MACE-MPA-0 (machine-learned potential) gives Y₂GeSiO₇ [Pm, #6] (remark: without LO-TO splitting) a highest Γ-point phonon frequency of 948 cm-1.